Formula, Space group, System, Theory, Remark, Result
Ag2HgSnS3Te, #8, "(010) surface plane, 8.2 Å film", HSE06, -, calculated minimum direct band gap 2.166 eV
CrAuSe4, P2/m, "Nb substituting for Cr, 1 in 4", WC, "doubtful: the moment doesn't fit the electron count, so bands are partly filled on this k-mesh", net magnetic moment of the simulation cell (spin only) 2.47 Bohr magnetons; largest local spin magnetic moment μ_spin 3.058 Bohr magnetons
TiPtSi2, #31, "gallium incorporated on the silicon sublattice (Ga_Si) (next to 4 Pt, 3 Si and 3 Ti), 1 in 16", r2SCAN+D3(BJ)-ATM, doubtful: it includes the strain energy of another functional's geometry, ΔE_sub -0.33 eV
Cr4TiSe8, #164, "tellurium incorporated on the selenium sublattice (Te_Se) (4-fold site), 1 in 16", r2SCAN, -, lattice parameter a 7.278 angstrom; c lattice constant 6.013 angstrom; average distance from the dopant site to its 4 nearest neighbors 2.754 angstrom; change in average atomic volume 1.902 %